First-principles data

Task: estimate the PBE+D3(BJ) result for an ultrathin sheet of niobium diselenide (bilayer, one layer rotated by 180°, Se directly above Se).
Answer: work function 5.6 eV

Task: estimate the hybrid DFT (HSE06) result for ZnGeAsP (P-4, no. 81) (2/2 SL).
Answer: calculated band gap 1.7 eV

Task: estimate the PET-OMat-S (machine-learned potential) result for NbCr$_2$RuCN (Pm, no. 6) (2/2 SL) (remark: doubtful: the cells may differ in a second way, such as a distortion that only some of them made, so their differences needn't come from the stated change).
Answer: formation energy -0.1 eV per atom

Q: What does MACE-MPA-0+D3(BJ) (machine-learned potential) give for an ultrathin sheet of MoSTe?
A: The formation energy is -0.5 eV per atom.

Q: What does DFT (PBEsol) give for ordered Hf$_{0.5}$Ti$_{0.5}$Si (P2$_1$/m, no. 11)?
A: The density of states within about 0.4 eV of the Fermi level is 0.352 states/eV per atom.

Q: What does revPBE give for cubic barium titanate (remark: doubtful)?
A: The hole mass (harmonic mean over directions) is 1.143 m_e.

Q: What does DFT-LDA give for an ultrathin sheet of zirconium disulfide (untwisted bilayer, S over a subsurface S site of the other layer)?
A: The binding energy of the two layers is 0.210 J/m².

Task: estimate the DFT-LDA result for an ultrathin sheet of tungsten diselenide.
Answer: calculated smallest direct gap 1.748 eV

Task: estimate the r²SCAN+D3(BJ) result for a sheet of TaS2 (two layers, parallel, S over Ta).
Answer: density of states within about 0.2 eV of the Fermi level 0.504 states/eV per atom and binding energy of the two layers 0.413 J/m²

Task: estimate the PET-OMAD-S (machine-learned potential) result for an ultrathin sheet of InSbTe$_3$ (remark: doubtful: it includes the strain energy of another functional's geometry).
Answer: formation energy -0.2 eV per atom

Task: estimate the PET-MAD-S 1.6 (machine-learned potential) result for Y$_2$AlGaN$_4$ (P3m1, no. 156) (1/1 SL).
Answer: formation energy -1.2 eV per atom

Task: estimate the DFT (PBE) result for AgPt (Pmmn, no. 59) (4/4 SL).
Answer: volume 17 Å³ per atom

Task: estimate the DFT (r2SCAN) result for Pd2SiGe (Pmc21) (1 + 1 superlattice).
Answer: formation energy -0.5 eV per atom

Task: estimate the r²SCAN+rVV10 result for NiPdSi$_2$ (P2$_1$/m, no. 11).
Answer: density of states within about 0.4 eV of the Fermi level 0.300 states/eV per atom

Q: What does DFT (PBE) give for Ni$_2$AgSn (Fm-3m, no. 225)?
A: The volume is 15 Å³ per atom.

Q: What does DFT (PBE) give for NiPdGeSi (Pm, no. 6) (1/1 SL)?
A: The mean distance from Pd to its 6 nearest neighbours is 2.546 Å and the mean distance from Ni to its 6 nearest neighbours is 2.426 Å.